Simulation summary

| crystal | symmetry | theory | lattice thermal conductivity at 300 K from the Slack model [W/(m·K)] |
|---|---|---|---|
| AuCo2NaO4 | P-6m2 | Slack's formula on r²SCAN+U's elastic constants | 10.2 |
| Eu3MgO8Si2 | C2/c | Slack's formula on r²SCAN's elastic constants | 4.4 |
| Cl2HLi | Pmn21 | Slack's formula on r²SCAN's elastic constants | 2.7 |
| B4DyW | Pbam | Slack's formula on r²SCAN's elastic constants | 45.9 |
| Cs3SbTe3 | R3m | Slack's formula on r²SCAN+rVV10's elastic constants | 0.9 |